First-principles data

The reaction MoCp2H2 → MoH2(C5H5)* + C5H5* (MoCp2H2 = bis(cyclopentadienyl)dihydridomolybdenum) at a full inhibitor layer of bis(dimethylamino)dimethylsilane (bound by SiMe2(NMe2)2 → SiC4H12N* + C2H6N*; 1.1 per nm²), less one molecule per cell, on clean TiN (100) facet (cell footprint 1.78 nm²) was studied in r²SCAN+rVV10 (remark: a spectator ligand has slipped on or left its metal; an unconfirmed saddle; its electronic state is in doubt), where its Bader partial charge on the reacting Ti atom in the transition-state structure equals 1.81 e, its Bader partial charge on the reacting N atom in the transition-state structure equals -1.78 e and its Bader partial charge on the reacting Mo atom in the transition-state structure equals 1.24 e.